Calculated properties

Compound  System  Functional  Remark  Initial-state chemical shift of the O 1s binding energy from its mean in the defect-free film [eV]  O 1s binding energy shift without final-state effects, relative to the same atom in the absence of the defect [eV]
InGaZnO4 in the amorphous phase  O atom (bonded to 3 In and 1 Ga; 3.45 Å from the defect) at an O vacancy holding one H (charge -1; as H on metal; the missing O was bonded to 1 In, 1 Ga and 1 Zn; nearest metals In at 1.9 Å, Ga at 2.1 Å, Zn at 2.1 Å, Ga at 2.8 Å and Ga at 3.2 Å)  r2SCAN  not checked against measurements; a learned potential made the glass; it may ionize in a larger cell; metals trap two of the electrons, and in HSE06 such forms are almost never as stable as charge +1; without the cell's charged background, about 0.2 eV higher per unit of positive charge; with the core hole its sign may differ  -0.17  -0.16